Calculated properties

compound	symmetry	system	method	result
Co2ZrGe2	I4/mmm	(100) surface, 3.8 Å film	HISS+SOC	density of states within about 0.2 eV of the Fermi level 0.260 states/eV per atom
Cs2GeI4	I4/mmm, #139	neutral vacancy on the Cs sublattice (V(Cs)), 35-atom host supercell	r2SCAN	mean outward shift of the defect site's first shell of neighbours 0.073 Å; largest shift of a host atom 0.201 Å
GaAsO4(110) surface	C2221, #20	thickness t = 15.0 Å	MACE-MPA-0+D3(BJ) (machine-learned potential)	surface energy 0.84 J/m2
ZnAgPO4(100) surface	I-4, #82	thickness t = 12.8 Å	SCAN+rVV10	electron affinity 4.85 eV